| formula | system | functional | remark | average bond length of 2-fold coordinated O at the positive polar surface [Å] | mean Bader charge of 2-coordinate oxygen at the positively polarised face [e] | average bond length of 3-fold coordinated O at the positive polar surface [Å] | mean Bader charge of 3-coordinate oxygen at the positively polarised face [e] |
|---|---|---|---|---|---|---|---|
| a free-standing (001) film of 12 cation layers cut from polar orthorhombic (Pca21) Hf0.5Zr0.5O2 | polar axis c, Hf and Zr in alternate planes, bare, faces named by its polarization as cut | r2SCAN+rVV10 | not checked against measurements; the film left that phase as it relaxed, and what it became depends on the search | 2.02 | -1.27 | 2.09 | -1.32 |